Simulation summary

Compound & Space group & System & Functional & Result \\
\hline
Ta2Pt9Ag & P4/mmm & neutral Ta vacancy, 24-atom cell & DFT (PBEsol) & DOS within ~0.4 eV of E$_F$ 0.727 states/eV per atom \\
C$_3$N$_4$Zr$_7$ & C2/m, No. 12 & neutral N$_\text{i}$, 42-site supercell & DFT (PBEsol) & DOS within ~0.4 eV of E$_F$ 0.260 states/eV per atom \\
AlLa$_2$Ni$_8$Rh & Cmmm, No. 65 & neutral V$_\text{Ni}$ (next to 1 Al, 3 La, 7 Ni and 1 Rh), 36-site supercell & r2SCAN+rVV10 & DOS within ~0.4 eV of E$_F$ 0.936 states/eV per atom \\
MnNi$_5$Pt$_2$ & Pmmm, No. 47 & Ag$_\text{Ni}$ (site 2 of 4), 1-in-20 replacement & SOGGA11 & DOS within ~0.4 eV of E$_F$ 1.476 states/eV per atom; spin polarisation near the Fermi level -9.36 %; net spin magnetic moment per cell 22.95 Bohr magnetons; maximum site-projected spin moment 3.001 Bohr magnetons \\
AuCu4Zn4 & I4/mmm & In substituting for Zn, 1 in 12 & HSE06 hybrid DFT & DOS within ~0.4 eV of E$_F$ 0.226 states/eV per atom \\
Al$_3$BN$_2$P$_2$ & P3m1, No. 156 & neutral H$_\text{i}$, 32-site supercell & DFT-LDA & DOS within ~0.4 eV of E$_F$ 0.054 states/eV per atom \\
AlHfNTi$_2$ & Cmcm, No. 63 & neutral V$_\text{Ti}$, 30-site supercell & r2SCAN+SOC & DOS within ~0.4 eV of E$_F$ 0.568 states/eV per atom \\
Cu4Al & P213 & Pb substituting for Al, 12.5% Pb & HSE06 hybrid DFT & DOS within ~0.4 eV of E$_F$ 0.182 states/eV per atom \\
CuPdScSn & F$\bar{4}$3m, No. 216 & Si$_\text{Sn}$, 1-in-8 replacement & OFR2 & DOS within ~0.4 eV of E$_F$ 0.354 states/eV per atom \\
Pt3TiTeSe7 & Cm & - & HSEsol & DOS within ~0.4 eV of E$_F$ 0.081 states/eV per atom \\
MoN & P3m1 & As substituting for N, 1 in 18 & r2SCAN meta-GGA & DOS within ~0.4 eV of E$_F$ 0.509 states/eV per atom \\
TaSnPtS6 & - & sheet & r2SCAN meta-GGA & DOS within ~0.4 eV of E$_F$ 0.304 states/eV per atom \\